Calculated properties

With optB88-vdW//rev-vdW-DF2, we obtain for Ti(NH3)I* dissociation into TiI* and NH3* on the N/Ti-terminated TiN(100) surface (remark: this method puts whole depositions too far uphill) an energy change of the surface reaction, each species adsorbed on its own of 0.35 eV.
With PBE0-D3(BJ)//ωB97X-D3(BJ), we obtain for the splitting of a free N2O molecule into neutral NO and N fragments (parent molecule: nitrous oxide) (remark: not checked against measurements) a bond cleavage energy at 0 K of 5.11 eV.
Calculations on the reaction Ru(tmm)(CO)3 → Ru(tmm)(CO)2* + CO (Ru(tmm)(CO)3 = tricarbonyl(trimethylenemethane)ruthenium) at a full inhibitor layer of (dimethylamino)trimethylsilane (bound by SiMe3(NMe2) + H* → SiC3H9* + C2H7N; 2.0 per nm²), less one molecule per cell, on OH/NH-covered β-Si3N4(0001), with 6.0 OH nm⁻² and 6.0 NH nm⁻² (1.50 nm² cell, gas at 10 Pa) with transition-state theory on r2SCAN+rVV10 (remark: not checked against measurements; an unconfirmed saddle; the slab has a lower form; with estimated vibrations) yield a log10 of the net rate per site in s⁻¹ at 150 °C, for this reaction in the absence of competing ones of -12.8, a log10 of the net rate per site in s⁻¹ at 250 °C, for this reaction in the absence of competing ones of -10.4 and a log10 of the net rate per site in s⁻¹ at 350 °C, for this reaction in the absence of competing ones of -8.7.
With rev-vdW-DF2, we obtain for Cu(hfac)2 adsorbed on Al-terminated θ-CuAl2(001) (hfac: hexafluoroacetylacetonate) (remark: this method missed its lab check on binding energies) a Gibbs adsorption energy within the harmonic approximation at 200 °C and 10 Pa of -4.64 eV, a Gibbs adsorption energy within the harmonic approximation at 300 °C and 10 Pa of -4.31 eV and a Gibbs adsorption energy within the harmonic approximation at 400 °C and 10 Pa of -3.98 eV.
With r2SCAN+rVV10, we obtain for the P21/c monoclinic phase of Hf0.5Zr0.5O2 with Ga dopants at 6.25% of cation sites and charge-neutralizing O vacancies at 1.56% of sites (clamped to the polar phase's (001) plane at +2% biaxial strain, in its own lowest orientation, one quasi-random Hf15Zr15Ga2O63 cell) an effective coordination number of Ga of 5.0, a mean bond length at Ga sites of 1.978 Å, an effective coordination number of Hf of 6.6, a mean bond length at Hf sites of 2.122 Å, an effective coordination number of Zr of 6.5 and a mean bond length at Zr sites of 2.129 Å.
Calculations on CaTiO3 in the perovskite structure with 1 H_i and 1 Ti-site Y per 8 f.u. (lowest arrangement found, stress-free, space group P1, pseudocubic axes a ≤ b ≤ c, single domain at 0 K and fixed strain) with PBEsol (remark: the same calculation in r2SCAN+rVV10 missed its lab check; seems to include a switch that may be irreversible; the cell is polar, so this may be a frozen ferroelectric's response; r2SCAN+rVV10 overestimates undoped CaTiO3's permittivity) yield a dielectric constant along b between fields of ±1 MV/cm of 144, a P_ind along b (E = 1 MV/cm, stiffer sense) of 6.55 μC/cm², a dielectric energy density at 1 MV/cm applied in the less easily polarised sense of the b axis of 2.92 J/cm³, a b-axis polarization induced by a 1 MV/cm field of the softer polarity of 18.84 μC/cm² and an energy-storage density W at E = 1 MV/cm (E ∥ b, softer polarity) of 3.55 J/cm³.
With scalar-relativistic PBE0, we obtain for an isolated Ge⁰–Hg⁰ atom pair (lowest electronic state found, head-on collision, by centre-of-mass energy) (remark: not checked against measurements) a turning-point distance for a collision energy of 1000 eV of 0.683 Å and a turning-point distance for a collision energy of 3000 eV of 0.503 Å.
With r2SCAN, we obtain for lutetium-doped wurtzite AlN (33.3% of cation sites) (stress-free, one quasi-random Al32Lu16N48 cell) a longitudinal wave velocity along the c axis at constant electric displacement of 6.63 km/s.